| formula | functional | remark | BDE at 0 K [eV] |
|---|---|---|---|
| gas-phase PH2(SiH3) fragmentation yielding PH2 and SiH3 | r2SCAN-D4//ωB97X-D3(BJ) | not checked against measurements | 2.82 |
| gas-phase AlF(OH)2 fragmentation yielding AlF(OH) and OH | PBE0-D3(BJ)//ωB97X-D3(BJ) | not checked against measurements | 5.23 |